Simulation summary

compound	symmetry	system	functional	remark	heat of formation [eV atom⁻¹]	expt.
orthorhombic ordered Sn0.25Ge0.75Se	Cmmm	-	PBEsol	-	-0.3	-
tetragonal Pb4SnTe5	I4/mmm	-	PBEsol	-	-0.4	-
wurtzite CdS	P63mc	-	LDA	-	-0.7	formation enthalpy -144 kJ/mol, or -0.746 eV/atom (298 K)
trigonal ScVI6	P-31m	-	MACE-MPA-0 (machine-learned potential)	doubtful: it includes the strain energy of another functional's geometry	-1.0	-
C14 HfCr2	-	-	SCAN	doubtful: it includes the strain energy of another functional's geometry	-0.1	-
cubic manganese disulphide	Fd-3m	-	PBE	-	-0.6	MnS2 (Pa-3): formation enthalpy -223.9 kJ/mol (298 K)
monoclinic TiPtNi2Si4	Pm	-	r2SCAN	doubtful: it includes the strain energy of another functional's geometry	-0.4	-
monoclinic Ag5CuGe2	Pm	-	PBEsol	-	0.1	-
tetragonal AgCuAu	I4mm	-	MS2	doubtful: it includes the strain energy of another functional's geometry	0.0	-
WC-type MoN	P-6m2	-	LDA	-	-0.8	MoN (phase not stated): formation enthalpy -0.369 eV/atom
orthorhombic Sn2NF	Pmn2_1	-	rev-vdW-DF2	-	-0.8	-
monoclinic ordered Ge0.5Si2.5N4	Pm	-	PET-OMat-S+D3(BJ) (machine-learned potential)	-	-1.1	-
Co3Ni2Si10	C2/m	-	LDA	-	-0.5	-
tetragonal In2GaAlN4	I-4	-	r2SCAN	-	-0.6	-
hexagonal strontium tin oxide	P6_3mc	-	r2SCAN+rVV10	-	-2.3	-
tetragonal TiNbO4	P-4m2	-	PBE	-	-2.7	-
orthorhombic K4ZnAs2	C222_1	-	PBEsol	-	-0.4	-
AgPtCu6	P-6m2	-	PBE	-	0.0	-
tetragonal Sr2AgInO4	P4/mmm	-	PBE	-	-1.8	-
trigonal BaSr2Hf3O9	P-3m1	-	MACE-MPA-0 (machine-learned potential)	-	-3.5	-
orthorhombic CdB4Ge	Pmmm	-	r2SCAN	-	0.6	-
η-AuSn4	Ccce	-	SCAN	doubtful: it includes the strain energy of another functional's geometry	0.0	AuSn4 (phase not stated): formation enthalpy -9.25 kcal/mol (298.15 K)
orthorhombic Sc2AlInN4	Imma	46% unlike-species pairs, Imma ordering	PBEsol	-	-1.2	-
GaAl3PAs3	Pm	-	PBEsol	-	-0.4	-
monoclinic La3Ga2Al2Cl	Cm	-	PBEsol	-	-0.9	-
orthorhombic YScGaN3	Imm2	-	r2SCAN	doubtful: it includes the strain energy of another functional's geometry	-1.3	-
orthorhombic Pd5CuSn2	Pmm2	-	MACE-MPA-0 (machine-learned potential)	-	-0.4	-
Mn2AsCl	P4mm	-	rev-vdW-DF2	not the ground state	-0.1	-
hexagonal Mo2Cr2CN3	P-6m2	20% unlike-species pairs, P-6m2 ordering	PBEsol	-	-0.5	-
Al2PAs	R3m	-	r2SCAN+D3(BJ)	doubtful: it includes the strain energy of another functional's geometry	-0.7	-
rhombohedral ordered Mg0.125Cd0.875O	R3m	-	SevenNet-l3i5+D3(BJ) (machine-learned potential)	-	-1.2	-
trigonal ordered WS0.5Se1.5	P3m1	-	vdW-DF-C09	doubtful: it includes the strain energy of another functional's geometry	-0.6	-